the gas-phase dissociative electron attachment e⁻ + GaMe3(NHMe2) → GaMe2(NHMe2) + CH3⁻ | B2GP-PLYP-D3(BJ)//ωB97X-D3(BJ) (remark: not checked against measurements) | thermochemical threshold energy at 0 K: 3.37 eV